With HSE06, we obtain for Tl4Ga4Se2TeS5 (Pm) (remark: doubtful: it includes the strain energy of another functional's geometry) a mixing energy relative to Tl2Ga2SeTe3 and Tl2Ga2SeS3 in the Pma2 structure of 7.323 meV/atom.

Calculations on Tl2Ga2SeTeS2 (Pma2) with PBEsol (remark: doubtful: the cell and its end members may not have kept one structure) yield a mixing energy relative to Tl2Ga2SeTe3 and Tl2Ga2SeS3 in the Pma2 structure of 14.82 meV/atom.